formula	symmetry	case	theory	remark	result	measured
TaNbVN<sub>3</sub> (tantalum niobium vanadium nitride)	Amm2	-	PET-OMAD-S (machine-learned potential)	-	formation enthalpy -1.3 eV per atom	-
LiTiIrSn	F-43m	-	LDA	-	electron effective mass m* 0.84 m0	-
K<sub>3</sub>GaP<sub>2</sub>O<sub>8</sub>	C2/m	-	MGGAC	doubtful	orientationally averaged effective hole mass (harmonic average) 1.984 m0	-
AuIn<sub>3</sub>Sb<sub>2</sub>Te<sub>2</sub>	P-4m2	-	optB86b-vdW	-	formation enthalpy -0.1 eV per atom	-
Hf-In compound Hf<sub>5</sub>In	P-62m	-	optB86b-vdW	-	formation enthalpy -0.1 eV per atom	-
Sr-Pd-Ag compound SrPd<sub>4</sub>Ag	F-43m	-	GAM	-	calculated band gap E<sub>g</sub> 0.0 eV	-
Zn<sub>3</sub>Ga<sub>3</sub>Sb<sub>2</sub>AsS<sub>3</sub>	Cm	-	r²SCAN+D3(BJ)-ATM	-	volume per atom 23 Å³ per atom	-
Pd-Ag-Zn compound Pd<sub>2</sub>AgZn	Fm-3m	at 8 GPa	PBEsol	-	frequency of the lowest Γ-point optical mode (negative values denote imaginary frequencies) 164.3 cm-1	-
Au-Ag-Sn compound Au<sub>2</sub>AgSn	P4/mmm	-	PBEsol	-	second-order elastic constant C<sub>13</sub> 103.0 GPa; second-order elastic constant C<sub>33</sub> 170.1 GPa; second-order elastic constant C<sub>44</sub> 34.21 GPa; polycrystalline Poisson's ratio ν (Hill average) 0.403	-
SbRuO3	R3c	on the lattice of SbCrO3	PBEsol	-	mean nearest-neighbor separation 2.068 Å; mean distance d<sub>avg</sub> of the 6 nearest atoms from the Ru site 2.031 Å	-
Hf-Ni-Ga compound Hf<sub>6</sub>NiGa<sub>2</sub>	P-62m	-	r2SCAN	-	formation enthalpy -0.4 eV per atom	-
Cd2HgZnTeSe2S	Pm	-	BEEF-vdW	-	volume per atom 30 Å³ per atom	-
Sr2Sb2O7	Imma	-2.4% biaxial strain in the (001) plane	r2SCAN	-	static dielectric constant κ 14	-
TiZn<sub>2</sub>Sb (titanium zinc antimonide)	P4/mmm	-	r2SCAN	-	volume per atom 17 Å³ per atom	-
YIn2AlN4	I-4	-	PBEsol	-	bulk modulus K 143 GPa	-
LaAuS<sub>2</sub> (lanthanum gold sulfide)	P2<sub>1</sub>/m	+3.6% uniaxial strain along [100], other dimensions held	HSEsol	-	calculated direct band gap 2.284 eV	-
nickel	Pm-3n	-	PBEsol	-	DOS within ~0.2 eV of E<sub>F</sub> 1.999 states/eV per atom; near-E<sub>F</sub> spin polarization -79.61 %; max. atomic spin moment m<sub>s</sub> 0.620 Bohr magnetons	Ni (fcc, Fm-3m): ordered moment = 0.6 μB (for Ni, 0 K, neutron diffraction)
InPS<sub>4</sub>	I-4	+1.5% uniaxial strain along [001]	r2SCAN	-	average transverse strain -0.712 %	-
Pb<sub>7</sub>S<sub>2</sub>Se<sub>2</sub>Te<sub>3</sub>	R-3m	-	PET-OMat-S (machine-learned potential)	-	formation enthalpy -0.5 eV per atom	-
tetragonal calcium wolframate	-	-	HSE06	-	calculated direct band gap 5.705 eV	-
ZrCuSiP	P4/nmm	-	LDA	-	DOS within ~0.2 eV of E<sub>F</sub> 0.165 states/eV per atom	-
Cu2ZnSiSe2Te2	Fmm2	+2% uniaxial strain along [001]	LDA	doubtful: differences from other cells or methods may come from unequal k-meshes, smearings or other settings; without LO-TO splitting	highest phonon wavenumber at q = 0 (without LO–TO splitting) 372 cm-1	-
Y-Cd-Cu compound YCdCu	I4mm	-	PBEsol	without LO-TO splitting	highest phonon wavenumber at q = 0 (without LO–TO splitting) 164 cm-1	-
Sr-Mg-Pd compound SrMg<sub>3</sub>Pd<sub>2</sub>	P6/mmm	-	HSE06	-	calculated band gap E<sub>g</sub> 0.0 eV	-